Calculated properties

CeYO2S (P3m1); r2SCAN shifted to the HSE06 gap; refractive index at long wavelengths 2.13; electronic permittivity 4.53; refractive index at 589 nm 2.22; birefringence at long wavelengths 0.023; birefringence at 589 nm 0.060; onset of direct absorption at 1 per μm 2.70 eV
GdFeO3-type SmTiO3; r2SCAN+U shifted to the HSE06 gap; refractive index at long wavelengths 2.24; electronic permittivity 5.00; refractive index at 589 nm 2.46; birefringence at long wavelengths 0.075; birefringence at 589 nm 0.200; onset of direct absorption at 1 per μm 2.33 eV
BaCr(PO4)2 (P-3); r2SCAN+U shifted to the HSE06 gap; refractive index at long wavelengths 1.99; electronic permittivity 3.97; refractive index at 589 nm 2.47; birefringence at long wavelengths 0.030; birefringence at 589 nm 0.322; onset of direct absorption at 1 per μm 2.15 eV
Tl3PdF6 (I4/m); r2SCAN shifted to the HSE06 gap; refractive index at long wavelengths 2.05; electronic permittivity 4.19; refractive index at 589 nm 2.35; birefringence at long wavelengths 0.123; birefringence at 589 nm 0.239; onset of direct absorption at 1 per μm 2.11 eV
Rb2Ag4S3 (C2/m); r2SCAN shifted to the HSE06 gap; refractive index at long wavelengths 2.51; electronic permittivity 6.30; refractive index at 589 nm 2.66; birefringence at long wavelengths 0.238; birefringence at 589 nm 0.204; onset of direct absorption at 1 per μm 0.97 eV
thortveitite-type Sc2Ge2O7 (C2/m); r2SCAN shifted to the HSE06 gap; refractive index at long wavelengths 1.82; electronic permittivity 3.32; refractive index at 589 nm 1.85; birefringence at long wavelengths 0.042; birefringence at 589 nm 0.045; Abbe number 47 [lab value: refractive index 1.847]
Ba2Ti5O9 (Pmm2); r2SCAN+U shifted to the HSE06 gap; refractive index at long wavelengths 3.48; electronic permittivity 12.1; refractive index at 589 nm 2.06; birefringence at long wavelengths 0.424; birefringence at 589 nm 0.873; onset of direct absorption at 1 per μm 0.65 eV
C11H12O5N2 (P1); r2SCAN+rVV10 shifted to the HSE06 gap; refractive index at long wavelengths 1.72; electronic permittivity 2.97; refractive index at 589 nm 1.77; birefringence at long wavelengths 0.233; birefringence at 589 nm 0.264; Abbe number 21
Cs2SrPa2O7 (I4/mmm); r2SCAN shifted to the HSE06 gap; refractive index at long wavelengths 1.87; electronic permittivity 3.51; refractive index at 589 nm 1.91; birefringence at long wavelengths 0.058; birefringence at 589 nm 0.060; Abbe number 41
NaGdSe2 (R-3m); r2SCAN+rVV10 shifted to the HSE06 gap; refractive index at long wavelengths 2.40; electronic permittivity 5.75; refractive index at 589 nm 2.57; birefringence at long wavelengths 0.141; birefringence at 589 nm 0.199; onset of direct absorption at 1 per μm 3.04 eV
LiVP2Se6 (C2); r2SCAN+rVV10 shifted to the HSE06 gap; refractive index at long wavelengths 2.70; electronic permittivity 7.32; refractive index at 589 nm 2.92; birefringence at long wavelengths 0.386; birefringence at 589 nm 0.434; onset of direct absorption at 1 per μm 1.56 eV
Na2BiInO4 (P2/m); r2SCAN shifted to the HSE06 gap; refractive index at long wavelengths 2.12; electronic permittivity 4.47; refractive index at 589 nm 2.21; birefringence at long wavelengths 0.162; birefringence at 589 nm 0.183; Abbe number 16
LaAg(CO3)2 (C2/c); r2SCAN shifted to the HSE06 gap; refractive index at long wavelengths 1.74; electronic permittivity 3.02; refractive index at 589 nm 1.76; birefringence at long wavelengths 0.115; birefringence at 589 nm 0.122; Abbe number 48
NiGeSbO6 (P-31c); r2SCAN+U shifted to the HSE06 gap; refractive index at long wavelengths 3.17; electronic permittivity 10.0; birefringence at long wavelengths 2.172; birefringence at 589 nm 1.331; onset of direct absorption at 1 per μm 1.02 eV; calculated onset above band gap 0.06 eV
BaH2TeO2F4 (Pmn21); r2SCAN shifted to the HSE06 gap; refractive index at long wavelengths 1.66; electronic permittivity 2.75; refractive index at 589 nm 1.68; birefringence at long wavelengths 0.076; birefringence at 589 nm 0.083; Abbe number 45
CsSb(PO4)2 (P-3); r2SCAN shifted to the HSE06 gap; refractive index at long wavelengths 1.62; electronic permittivity 2.62; refractive index at 589 nm 1.64; birefringence at long wavelengths 0.043; birefringence at 589 nm 0.049; Abbe number 55